First-principles data

adsorbed Ir cluster of size n = 5 on Mo(110), most favorable adsorption geometry found, cluster unreacted with the surface by r2SCAN+rVV10 (remark: this method missed its lab check) → island binding energy per atom with respect to well-separated adatoms (> 0 if bound) 0.24 eV, energy required to detach a single atom from the cluster onto the bare surface as an isolated adatom 0.43 eV, energy per atom above the bulk-metal reference -0.09 eV, E<sub>b</sub>/n relative to isolated gas-phase atoms (positive = bound) 7.66 eV, fragmentation energy into adsorbed clusters of 3 and 2 atoms 0.77 eV
a 4-atom Ni cluster on bare TiN(111), ending in Ti, lowest form found, unreacted with the surface by PBEsol (remark: the same calculation in r2SCAN+rVV10 missed its lab check; the program warned about an electronic state; the slab's magnetism may be an artefact) → island binding energy per atom with respect to well-separated adatoms (> 0 if bound) 0.25 eV, energy required to detach a single atom from the cluster onto the bare surface as an isolated adatom 0.30 eV
4-atom Al cluster on the bare GaN(10-10) surface, most favorable adsorption geometry found, cluster unreacted with the surface by r2SCAN+rVV10 (remark: this method missed its lab check; the program warned about an electronic state) → island binding energy per atom with respect to well-separated adatoms (> 0 if bound) 0.59 eV, energy required to detach a single atom from the cluster onto the bare surface as an isolated adatom 1.09 eV, energy per atom above the bulk-metal reference 0.06 eV, E<sub>b</sub>/n relative to isolated gas-phase atoms (positive = bound) 3.68 eV, fragmentation energy into adsorbed clusters of 2 and 2 atoms 1.12 eV
adsorbed Rh cluster of size n = 3 on Ag(111), most favorable adsorption geometry found, cluster unreacted with the surface by PBEsol (remark: the same calculation in r2SCAN+rVV10 missed its lab check) → island binding energy per atom with respect to well-separated adatoms (> 0 if bound) 1.11 eV, energy required to detach a single atom from the cluster onto the bare surface as an isolated adatom 1.89 eV, energy per atom above the bulk-metal reference 2.17 eV, E<sub>b</sub>/n relative to isolated gas-phase atoms (positive = bound) 4.51 eV
Cu_4 on bare Ge(100)-p(2×2) featuring buckled surface dimers, no passivation, most favorable adsorption geometry found, cluster unreacted with the surface by HSE06+D3(BJ)//r2SCAN+rVV10 (remark: the same calculation in r2SCAN+rVV10 missed its lab check; an atom lies within the surface; includes the cost of raising sunken adatoms to the surface) → island binding energy per atom with respect to well-separated adatoms (> 0 if bound) 0.36 eV
a 4-atom Re cluster on W(110), lowest form found, unreacted with the surface by PBEsol (remark: the same calculation in r2SCAN+rVV10 missed its lab check) → island binding energy per atom with respect to well-separated adatoms (> 0 if bound) 0.25 eV, energy required to detach a single atom from the cluster onto the bare surface as an isolated adatom 0.62 eV, energy per atom above the bulk-metal reference 0.92 eV, E<sub>b</sub>/n relative to isolated gas-phase atoms (positive = bound) 7.87 eV, fragmentation energy into adsorbed clusters of 2 and 2 atoms 1.07 eV
Ag_6 on bare Si(100)-p(2×2) featuring buckled surface dimers, no passivation, most favorable adsorption geometry found, cluster unreacted with the surface by PBEsol (remark: the same calculation in r2SCAN+rVV10 missed its lab check; may include a change of the surface itself) → island binding energy per atom with respect to well-separated adatoms (> 0 if bound) 0.31 eV, energy required to detach a single atom from the cluster onto the bare surface as an isolated adatom 0.43 eV
a 2-atom Ni cluster on bare NiSi(010), in the setting Pnma, whose b is the shortest axis, lowest form found, including any reaction with the surface by r2SCAN+rVV10 (remark: this method missed its lab check; may include a change of the surface itself; it reacts with the surface, and a lower structure may well be missing; the thin slab distorts; the surface is metastable, as it has a lower form) → island binding energy per atom with respect to well-separated adatoms (> 0 if bound) -0.05 eV, energy per atom above the bulk-metal reference -0.50 eV, E<sub>b</sub>/n relative to isolated gas-phase atoms (positive = bound) 5.35 eV
Ag cluster of 4 atoms on the hydroxylated α-Al<sub>2</sub>O<sub>3</sub>(0001) surface, with 15.3 bridging OH per nm², most favorable adsorption geometry found, cluster unreacted with the surface by HSE06+D3(BJ)//r2SCAN+rVV10 (remark: the same calculation in r2SCAN+rVV10 missed its lab check) → island binding energy per atom with respect to well-separated adatoms (> 0 if bound) 0.99 eV, E<sub>b</sub>/n relative to isolated gas-phase atoms (positive = bound) 1.52 eV, fragmentation energy into adsorbed clusters of 2 and 2 atoms 0.83 eV
a 2-atom Ru cluster on Cu(100), lowest form found, unreacted with the surface by RPBE (remark: the same calculation in r2SCAN+rVV10 missed its lab check) → island binding energy per atom with respect to well-separated adatoms (> 0 if bound) 0.69 eV, energy required to detach a single atom from the cluster onto the bare surface as an isolated adatom 1.38 eV, energy per atom above the bulk-metal reference 2.10 eV, E<sub>b</sub>/n relative to isolated gas-phase atoms (positive = bound) 3.87 eV
Ru_3/Gr, most favorable adsorption geometry found, cluster unreacted with the surface by r2SCAN+rVV10 (remark: this method missed its lab check) → island binding energy per atom with respect to well-separated adatoms (> 0 if bound) 1.32 eV, energy required to detach a single atom from the cluster onto the bare surface as an isolated adatom 2.32 eV, energy per atom above the bulk-metal reference 3.95 eV, E<sub>b</sub>/n relative to isolated gas-phase atoms (positive = bound) 2.72 eV
5-atom Ag cluster on Ru(0001), with a full layer of H in fcc hollows, most favorable adsorption geometry found, cluster unreacted with the surface by RPBE (remark: the same calculation in r2SCAN+rVV10 missed its lab check) → island binding energy per atom with respect to well-separated adatoms (> 0 if bound) 0.34 eV, energy required to detach a single atom from the cluster onto the bare surface as an isolated adatom 0.21 eV, energy per atom above the bulk-metal reference 0.57 eV, E<sub>b</sub>/n relative to isolated gas-phase atoms (positive = bound) 1.45 eV, fragmentation energy into adsorbed clusters of 3 and 2 atoms 0.65 eV